Calculated properties

## Al9Fe2Ba (space group P6/mmm, hexagonal), point defect Ni_Fe, 1/4 substitution
GGA-PBEsol results
substitution energy: -0.7 eV

## Mg6Cu16Si7-type Ni16Hf6Ge7, point defect As_Ge (site 2 of 2), 1/7 substitution
SevenNet-0 (machine-learned potential) results
substitution energy: 0.2 eV

## TaTiO4 (space group Cmmm, orthorhombic), point defect Bi_Ta, -1% biaxial strain in the (100) plane ({110} in the parent tetragonal cell), 1/4 doping
WC results
remark: doubtful: it includes the strain energy of another functional's geometry
substitution energy: 5.4 eV

## Al2Zn (space group P-3m1, trigonal), point defect Cd_Al (next to 12 Al), 1/16 substitution
LDA results
remark: doubtful: it includes the strain energy of another functional's geometry
substitution energy: 0.5 eV

## Sn4Ge2Se3Te3 (space group Pm, monoclinic), point defect Sb_Te (site 1 of 3), 1/6 substitution
r²SCAN results
substitution energy: 0.6 eV

## TaLaN2O (space group Fmmm, orthorhombic), point defect Si_N (6-fold site), 1/12 substitution
r²SCAN results
remark: doubtful: it includes the strain energy of another functional's geometry
substitution energy: 6.4 eV

## Mg4AsCl5 (space group P31m), S substituting for Cl (site 2 of 2), 1 in 15
PET-OMat-S (machine-learned potential) results
substitution energy: 1.4 eV

## ordered Ga0.75Al0.25N (space group P-43m, cubic), point defect Pb_Al, 1/4 substitution
PET-OMat-S (machine-learned potential) results
substitution energy: 5.6 eV

## CrTiC2 (space group R-3m, rhombohedral), point defect Fe_Cr, 1/7 substitution
rev-vdW-DF2 results
remark: doubtful: it includes the strain energy of another functional's geometry
substitution energy: 1.0 eV

## rhombohedral GeTe, point defect In_Ge, 1-in-16 doping, with -1.5% equibiaxial strain parallel to (0001)
GGA-PBE results
remark: doubtful: it relaxed to a cell whose proportions differ from the given one's by over 8%
substitution energy: -0.3 eV

## H4AsF (space group P63mc), Se substituting for F, 1 in 6
GGA-PBE results
substitution energy: 4.5 eV

## InScY2N4 (space group P2/m, monoclinic), point defect Zr_Y (site 1 of 2), 1/8 substitution
vdW-DF results
remark: doubtful: it includes the strain energy of another functional's geometry
substitution energy: 0.4 eV

## VSi3C4 (space group P3m1), B substituting for C (site 4 of 4), 1 in 16
BLYP results
remark: doubtful: it includes the strain energy of another functional's geometry
substitution energy: 1.6 eV

## ZrO2 (space group Ccce, orthorhombic), point defect Nb_Zr, 1-in-8 doping, with +2% equibiaxial strain parallel to (110)
LDA results
remark: doubtful: it includes the strain energy of another functional's geometry
substitution energy: 3.5 eV

## half-Heusler HfNiSn (space group F-43m), In substituting for Sn, 1 in 8
r²SCAN results
substitution energy: 1.1 eV

## AgLi2P (space group P63/mmc, hexagonal), point defect Zn_Ag, 1/6 substitution
SevenNet-0 (machine-learned potential) results
substitution energy: -0.2 eV

## Zr4C3N (space group R-3m, rhombohedral), point defect S_N, 1/4 substitution
GGA-PBEsol results
substitution energy: 1.5 eV

## ordered Sc0.5Al0.5N (space group R-3m, rhombohedral), point defect Hg_Al, 1/8 substitution
LDA results
remark: doubtful: it includes the strain energy of another functional's geometry
substitution energy: 7.6 eV

## Ta2Hf3S6Se4 (space group P3m1, trigonal), point defect P_Se (site 4 of 4), 1/12 substitution
PBE+D3(BJ) results
substitution energy: 1.9 eV

## GaIn3TeSe3 (space group P3m1, trigonal), point defect S_Te, 1/4 substitution
r2SCAN+D3(BJ)-ATM+SOC results
remark: doubtful: it includes the strain energy of another functional's geometry
substitution energy: -0.9 eV

## Al2Ru (space group Fddd, orthorhombic), point defect Zn_Al, 1/16 substitution
GGA-PBE results
substitution energy: 1.2 eV

## CaZrTa2O8 (space group C2), W substituting for Ta (site 2 of 2), 1 in 4
GGA-PBEsol results
remark: doubtful
substitution energy: 3.5 eV

## Al4TeSe2S (space group P3m1, trigonal), point defect I_Se (site 1 of 2), 1/8 substitution
PBE+D3 results
remark: doubtful: it includes the strain energy of another functional's geometry
substitution energy: 1.2 eV

## MgZnO2 (space group R3m), La substituting for Mg (site 1 of 2), 1 in 8
GGA-PBE results
remark: doubtful: it includes the strain energy of another functional's geometry
substitution energy: 0.4 eV

## ZnGaInO4 (space group R3m, rhombohedral), point defect Sn_Ga, 1/4 substitution
RPBE results
remark: doubtful: it includes the strain energy of another functional's geometry
substitution energy: 2.1 eV

## PbRb2O3 (space group Cmc21, orthorhombic), point defect Al_Pb, 1/6 substitution
GGA-PBE results
remark: doubtful
substitution energy: -3.3 eV

## Al4CuNi (space group P3m1, trigonal), point defect Hg_Al (next to 3 Ni), 1/16 substitution
LDA results
remark: doubtful: it includes the strain energy of another functional's geometry
substitution energy: 0.9 eV

## α-Si3N4, point defect Al_Si (site 1 of 2), 1/12 substitution
LDA results
remark: doubtful: it includes the strain energy of another functional's geometry
substitution energy: 1.7 eV

## C15 NaAu2, point defect As_Na, 1/8 substitution
GGA-PBE results
remark: doubtful
substitution energy: 1.9 eV

## ThGa2 (space group P6/mmm), Pb substituting for Ga, under -0.75% of biaxial strain in the (0001) plane, 1 in 16
PET-MAD-S 1.6 (machine-learned potential) results
substitution energy: 1.5 eV

## MoW2N3 (space group P-6m2, hexagonal), point defect Sb_W, 1/8 substitution
GGA-PBEsol results
substitution energy: 0.8 eV

## Al2NP (space group R3m, rhombohedral), point defect Ge_Al (4-fold site), 1/14 substitution
PBE+D3(BJ) results
substitution energy: 1.5 eV